Computed values

With RPBE//rev-vdW-DF2, we obtain for the reaction CH3C(CH2)CH2* → tmm* + H* on Mo/N-terminated β-Mo2N(001) (tmm: trimethylenemethane) an activation barrier from the adsorbed reactant of 0.57 eV.

Calculations on the reaction BF* → B* + F* on Ru(0001) with rev-vdW-DF2 (remark: this method missed its lab check) yield an activation barrier from the adsorbed reactant of 1.99 eV.

With RPBE//rev-vdW-DF2, we obtain for BH$_2$N(C(CH$_3$)(NCH$_3$))(CH$_3$)* → BHN(C(CH$_3$)(NCH$_3$))(CH$_3$)* + H* on the Co(0001) surface an activation barrier from the adsorbed reactant of 0.63 eV and an energy of the transition state relative to the gas-phase reactant of 0.09 eV.

With rev-vdW-DF2, we obtain for the surface reaction CH$_3$C(CH$_3$)OH_ads → CH$_3$C(CH$_3$)O_ads + H_ads on single-crystal Rh(111) (remark: this method missed its lab check) an activation barrier from the adsorbed reactant of 0.70 eV.

With r2SCAN+rVV10//rev-vdW-DF2, we obtain for the surface reaction CH$_3$Br_ads → CH$_3$_ads + Br_ads on single-crystal Mo(110) (remark: the same calculation in rev-vdW-DF2 missed its lab check) an activation barrier from the adsorbed reactant of 0.38 eV and an energy of the transition state relative to the gas-phase reactant of -0.64 eV.

Calculations on the reaction Ir(EtCp)(chd)* → Ir(cyclo[C(CHCH3)CHCHCHCH])(chd)* + H* on Ir(211) precovered with 7.7 O per nm² (1.82 nm² cell, chd: 1,3-cyclohexadiene) with rev-vdW-DF2 (remark: this method missed its lab check on clean surfaces' barriers; DFT didn't follow the whole path) yield an activation barrier from the adsorbed reactant of 0.63 eV and an energy of the transition state relative to the gas-phase reactant of -1.31 eV.

Calculations on the dissociation of adsorbed SiClI$_2$ into adsorbed SiClI and I on Si/Ti-terminated C54 TiSi$_2$(131) (a < b < c setting) with rev-vdW-DF2 (remark: this method missed its lab check) yield an activation barrier from the adsorbed reactant of 0.03 eV.

With optB88-vdW//rev-vdW-DF2, we obtain for dissociation of adsorbed CH$_3$CHCH into adsorbed CH$_2$CHCH and an adsorbed H atom on Si-terminated MnP-type RhSi(011) (axes b < a < c) (remark: the same calculation in rev-vdW-DF2 missed its lab check) an activation barrier from the adsorbed reactant of 0.95 eV.

Calculations on dissociation of adsorbed SiBrI into SiBr* and I* on Si-terminated t-MoSi$_2$(112) (tetragonal) with r2SCAN+rVV10//rev-vdW-DF2 (remark: the same calculation in rev-vdW-DF2 missed its lab check) yield an activation barrier from the adsorbed reactant of 0.10 eV.

With r2SCAN+rVV10//rev-vdW-DF2, we obtain for the dissociation of adsorbed C$_2$H$_5$ into adsorbed CH$_3$CH and H on the Al/Ni-terminated NiAl(110) surface (remark: the same calculation in rev-vdW-DF2 missed its lab check) an activation barrier from the adsorbed reactant of 0.67 eV.

With r2SCAN+rVV10//rev-vdW-DF2, we obtain for AlH$_2$(CH$_3$)* → AlH(CH$_3$)* + H* on the Al-terminated RuAl(100) surface (remark: the same calculation in rev-vdW-DF2 missed its lab check; the saddle has no imaginary mode on a rigid slab) an activation barrier from the adsorbed reactant of 1.35 eV and an energy of the transition state relative to the gas-phase reactant of -1.32 eV.

Calculations on the reaction Ti(CH3CH(CH2)CH3)(N(CH3)2)2Cl* → Ti(CH3C(CH2)CH3)(N(CH3)2)2Cl* + H* on Al-terminated Al3Ti(110) with optB88-vdW//rev-vdW-DF2 (remark: the same calculation in rev-vdW-DF2 missed its lab check; further bonds break past the saddle) yield an activation barrier from the adsorbed reactant of 1.10 eV.

With RPBE//rev-vdW-DF2, we obtain for the reaction Ni(tmeda)* → Ni* + tmeda* on Ni/Si-terminated NiSi(111) (tmeda: tetramethylethylenediamine) an activation barrier from the adsorbed reactant of 0.77 eV.

Calculations on the reaction Ru(cyclo[CCHCHCHCHCH])(chd)* → Ru(chd)* + cyclo[CCHCHCHCHCH]* on Ru/Si-terminated CsCl-type RuSi(110) (chd: 1,3-cyclohexadiene) with r2SCAN+rVV10//rev-vdW-DF2 (remark: the same calculation in rev-vdW-DF2 missed its lab check) yield an activation barrier from the adsorbed reactant of 0.92 eV.

With rev-vdW-DF2, we obtain for the reaction HiPr-amd* → iPr-amd* + H* on Co/Si-terminated CoSi2(110) (HiPr-amd: N,N'-diisopropylacetamidine, iPr-amd: N,N'-diisopropylacetamidinate) (remark: this method missed its lab check) an activation barrier from the adsorbed reactant of 0.72 eV and an energy of the transition state relative to the gas-phase reactant of -1.01 eV.

Calculations on the dissociation of adsorbed Al(CH$_3$)$_2$ClI into adsorbed Al(CH$_3$)$_2$I and Cl on the Al/Sc-terminated Al$_3$Sc(111) surface with rev-vdW-DF2 (remark: this method missed its lab check) yield an activation barrier from the adsorbed reactant of 0.29 eV.

Calculations on the reaction NbCl* → Nb* + Cl* on Si-terminated NbSi2(10-12) with optB88-vdW//rev-vdW-DF2 (remark: the same calculation in rev-vdW-DF2 missed its lab check) yield an activation barrier from the adsorbed reactant of 1.22 eV.

With optB88-vdW//rev-vdW-DF2, we obtain for dissociation of adsorbed SiClF$_3$ into adsorbed SiClF$_2$ and an adsorbed F atom on Si-terminated PtSi(011) (axes b < a < c) (remark: the same calculation in rev-vdW-DF2 missed its lab check) an activation barrier from the adsorbed reactant of 0.94 eV and an energy of the transition state relative to the gas-phase reactant of 0.58 eV.

Calculations on the dissociation of Ta(NH)I$_2$* into Ta(NH)I* and I* on N-terminated ε-TaN(10$\bar{1}$1) with r2SCAN+rVV10//rev-vdW-DF2 (remark: the same calculation in rev-vdW-DF2 missed its lab check) yield an activation barrier from the adsorbed reactant of 0.29 eV.

With optB88-vdW//rev-vdW-DF2, we obtain for the reaction BH2OC(CF3)(CHC(CF3)(O))* → BHOC(CF3)(CHC(CF3)(O))* + H* on Cu(111) (remark: the same calculation in rev-vdW-DF2 missed its lab check) an activation barrier from the adsorbed reactant of 0.39 eV and an energy of the transition state relative to the gas-phase reactant of 0.12 eV.

With r2SCAN+rVV10//rev-vdW-DF2, we obtain for the cleavage of one H atom from adsorbed CH$_2$OH to form CHOH* and H* on the Sc/Si termination of ScSi(010) (axes chosen so that c < a < b) (remark: the same calculation in rev-vdW-DF2 missed its lab check) an activation barrier from the adsorbed reactant of 1.83 eV.

Calculations on dissociation of adsorbed CHC into adsorbed CH and adsorbed C on the Si-terminated (112) surface of tetragonal WSi$_2$ with r2SCAN+rVV10//rev-vdW-DF2 (remark: the same calculation in rev-vdW-DF2 missed its lab check; a much lower path may exist) yield an activation barrier from the adsorbed reactant of 2.23 eV.

With r2SCAN+rVV10//rev-vdW-DF2, we obtain for the dissociation of adsorbed CHNCHC into adsorbed CCHNC and H on the Co/Si-terminated CoSi(100) surface (remark: the same calculation in rev-vdW-DF2 missed its lab check; the slab's lower magnetic state isn't used) an activation barrier from the adsorbed reactant of 1.12 eV.

Calculations on the reaction Al(CH3CH(CH2)CH3)2(CH3O)* → Al(CH3CH(CH2)CH3)(CH3O)* + CH3CH(CH2)CH3* on Al-terminated Al3Ta(110) with RPBE//rev-vdW-DF2 (remark: a bond is so stretched that an adsorbate may be little more than its pieces; the path may not begin at the reactant's pose) yield an activation barrier from the adsorbed reactant of 0.16 eV.